Calculated properties

2D heterostructure SrFI/MoSe2 / r²SCAN+rVV10 / interlayer binding energy: 11.9 meV/Å² / van der Waals gap: 3.70 Å / dipole-induced potential step at the interface: -0.0963 eV
orthorhombic Ag2SO4(001) on top of cubic Si(111) / r²SCAN+rVV10 with HSE06 band edges / E_v(Ag2SO4) - E_v(Si): -1.77 eV / E_c(Ag2SO4) - E_c(Si): 0.276 eV
B1 CdO(100) on top of tetragonal BaTiO3(110) / r²SCAN+rVV10 with HSE06 band edges / E_v(CdO) - E_v(BaTiO3): 0.176 eV / E_c(CdO) - E_c(BaTiO3): -2.23 eV
orthorhombic CuSe2(010)/hexagonal La(0001) junction / r²SCAN+rVV10 / work of separation per unit area: 4.69 J m-2 / shortest interatomic distance across the interface: 2.72 Å / work function of CuSe2 minus that of La: 1.71 eV
tetragonal ZnGeAs2(101) with a hexagonal La(0001) overlayer / r²SCAN+rVV10 with HSE06 band edges (remark: this method failed a lab check: a barrier's change between two metals on one substrate) / electron Schottky barrier: 0.628 eV / hole Schottky barrier: 0.393 eV
cubic CaTe(100)/tetragonal CdSnAs2(110) junction / r²SCAN+rVV10 / work of separation per unit area: 0.508 J m-2 / shortest interatomic distance across the interface: 2.85 Å / interfacial dipole shift: -0.931 eV
P63/mmc Cd(10-10) on Pnnm In4Se3(010) / r²SCAN+rVV10 (remark: this method failed a lab check: work of separation) / work of separation per unit area: 0.362 J m-2
tetragonal Cu2ZnGeSe4(101) on top of tetragonal CuInS2(101) / r²SCAN+rVV10 with HSE06 band edges / E_v(Cu2ZnGeSe4) - E_v(CuInS2): 0.535 eV / E_c(Cu2ZnGeSe4) - E_c(CuInS2): 0.142 eV